Calculated properties

Q: What does PBEsol on HSE06 geometries give for Y on Zr's site next to a vacancy of O in monoclinic ZrO2 (space group P21/c) (charge 0, spin 1/2, on the O site with 3 Zr at a mean 2.09 Å, about C1 symmetry, nucleus: Zr with 6 O at 2.04 to 2.26 Å, with the most spin) (remark: hardly checked against measurements for such a metal; the orbital term is left out, and may be large; the isotropic part lacks core polarization)?
A: The ⁹¹Zr dipolar hyperfine term T (A∥ = a<sub>iso</sub> + 2T) is -15.0 MHz.